Calculated properties

r2SCAN+SOC run on Ca₂Zn₃Ge [Pmc2₁, orthorhombic], (010) face, 7.7 Å thick (remark: doubtful: it includes the strain energy of another functional's geometry) finished: surface energy γ = 1.0 J/m^2
PET-MAD-S 1.6 (machine-learned potential) run on Pd₂GeSi [P4mm, tetragonal], (110) face, 9.6 Å thick finished: surface energy γ = 0.7 J/m^2